Calculated properties

Cu3AsSe4 (I-42m), -0.8% uniaxial strain along [001] by HISS (remark: doubtful) => calculated minimum direct band gap 0.972 eV; vs experimental value: unstrained Cu3AsSe4 (I-42m): band gap 0.88 eV (298 K)